DFT results

Task: estimate the PBEsol result for NbPt in P4/mmm.
Answer: θD from the mean sound velocity 385.4 K

Q: What does SevenNet-l3i5 (machine-learned potential) give for Cs3FO4 in No. 139 (on the lattice of Rb3O4F)?
A: The minimum optical phonon frequency ω_min at the Γ point (imaginary modes negative) is 17.45 cm-1.

Q: What does optB88-vdW give for HfSn2S6 (hafnium tin sulfide) in No. 148 (at 2 GPa)?
A: The minimum optical phonon frequency ω_min at the Γ point (imaginary modes negative) is 21.91 cm-1.

Task: estimate the MACE-MPA-0+D3(BJ) (machine-learned potential) result for chalcopyrite As2CdGe in No. 122 (-3% uniaxial strain along [110]).
Answer: minimum optical phonon frequency ω_min at the Γ point (imaginary modes negative) 29.67 cm-1